{"compound": "intermetallic AgCu5", "space_group": "#155", "method": "hybrid DFT (HSE06)", "density of states within about 0.2 eV of the Fermi energy [states/eV per atom]": 0.249}
{"compound": "intermetallic ZrPt3", "space_group": "#139", "system": "cell parameters taken from ZrAl3", "method": "SevenNet-0 (machine-learned potential)", "arithmetic mean of the Voigt and Reuss shear moduli [GPa]": 35.05, "modulus of elasticity (Hill average) [GPa]": 98.46, "single-crystal elastic constant C11 [GPa]": 238.9, "single-crystal elastic constant C12 [GPa]": 212.9, "single-crystal elastic constant C13 [GPa]": 120.0, "single-crystal elastic constant C33 [GPa]": 204.1}
{"compound": "indium tin oxide (InSnO3)", "space_group": "#162", "method": "DFT-PBEsol", "computed lowest direct bandgap [eV]": 1.115}
{"compound": "lead cadmium selenide (PbCdSe2)", "space_group": "#123", "system": "cell parameters taken from PbHgSe2", "method": "TASK", "density of states within about 0.2 eV of the Fermi energy [states/eV per atom]": 0.312}
{"compound": "NbPt7", "space_group": "Fm-3m", "method": "DFT (LDA)", "remark": "doubtful: it includes the strain energy of another functional's geometry", "formation energy from the elements [eV per atom]": -0.30}
{"compound": "intermetallic CeSn", "space_group": "#194", "method": "DFT-PBEsol", "mean carrier speed at the Fermi energy [10⁵ m/s]": 0.650, "ΔE (vs. I41/amd phase) [meV/atom]": 330.1}
{"compound": "SrRuTeO6", "space_group": "#149", "system": "-2.25% biaxial strain parallel to (0001)", "method": "MACE-MPA-0+D3(BJ) (machine-learned potential)", "energy relative to the unstrained structure [meV/atom]": 10.49, "average in-plane normal stress (+ tensile, − compressive) [GPa]": -5.299}
{"compound": "lanthanum lutetium tantalum oxide (LaLu2TaO7)", "space_group": "#63", "system": "+1.5% (001) biaxial strain, out-of-plane dimension fixed", "method": "DFT-PBEsol", "strong-absorption onset (α = 10 μm⁻¹) [eV]": 4.178, "R(589 nm) [%]": 15.83, "real part of the complex refractive index at 589 nm": 2.321, "absorption index k at 589 nm": 0.000, "real part of the complex refractive index at 193 nm": 2.229, "absorption index k at 193 nm": 0.963}